Computed values

La6BiAs2S3 [C2/m]; r²SCAN+rVV10; interband ε2 (3 eV): 6.5; interband ε2 (5 eV): 7.0